First-principles data

At the B3LYP level, LaNbS4 (I4_1/a) shows a computed bandgap of 2.54 eV.

At the HSE06 level, BeCd3Se4 (I-42m) shows a computed bandgap of 2.04 eV.

According to HSE06+D3, PdS2Cl6 (P-1) (at 2 GPa) has a computed bandgap of 2.91 eV.

According to HSE06, CsAgHfF6 (P312) (sheared by +2.25% between the [1-100] and [11-20] axes) has a computed bandgap of 5.45 eV.

According to WC, Cs2TlInO4 (P2/m) has a computed bandgap of 1.30 eV.

According to PBEsol, Mg2BeZnS4 (R3m) has a computed bandgap of 2.75 eV.

According to HSE06, ordered Ga0.25Al0.75P (P3m1) (same cell size and shape as GaAl3As4) has a computed bandgap of 2.30 eV.

According to PBEsol, ZnMoN2 (P6_3/mmc) has a computed bandgap of 0.25 eV.

According to HSE06, CuPt3 (P4/mmm) has a computed bandgap of 0.00 eV.

At the B1WC level, Li3SbTe4 (I-42m) shows a computed bandgap of 1.59 eV.

According to LDA, CsKPbF6 (P3m1) ((0001) biaxial strain, ε = -3%) has a computed bandgap of 3.52 eV.

According to DSH, InSiTe3 (C2/m) has a computed bandgap of 1.26 eV.

At the HSE03 level, TaHfInC (P-6m2) (same cell size and shape as TaNbInC) shows a computed bandgap of 0.00 eV.

At the HSE06 level, Ca2N2Se (C2/c) (remark: doubtful: it relaxed to a cell whose proportions differ from the given one's by over 8%) shows a computed bandgap of 0.26 eV.

According to GW (G0W0@r2SCAN), ordered Mg0.25Cd0.75Se0.25Te0.75 (Pmm2) has a computed bandgap of 1.91 eV.

According to AM05, ordered WAl0.5Ga0.5S4 (Cm) has a computed bandgap of 0.00 eV.

At the r2SCAN level, MnP2 (P6/mmm) (remark: not the ground state) shows a computed bandgap of 0.00 eV.

At the r2SCAN level, V3Al (P4/mmm) ((100) biaxial strain, ε = -0.8%) shows a computed bandgap of 0.00 eV. Experimentally, unstrained V3Al (phase not stated) has a band gap of 0 eV (a metal, no gap).

According to HSEsol, CsTaAs2 (I-42d) has a computed bandgap of 0.34 eV.

At the PBEsol level, MgBi2S6 (C2/m) shows a computed bandgap of 0.43 eV.

According to HSE06, rock-salt TiN (under biaxial strain of +1.5% in the (001) plane, other dimensions fixed) has a computed bandgap of 0.00 eV. Experimentally, unstrained TiN (rock-salt (B1), Fm-3m) has a band gap of 0 eV (a metal, no gap).

According to QSGW, NaCl-type SrO has a computed bandgap of 6.53 eV. As measured, it has a band gap of 6.0 eV.

At the HSE06 level, CdSc2ZrO (P4/mmm) (same cell size and shape as MgSc2ZrO) shows a computed bandgap of 0.00 eV.

According to WC, Zr2Nb2AlGa (Cmcm) has a computed bandgap of 0.00 eV.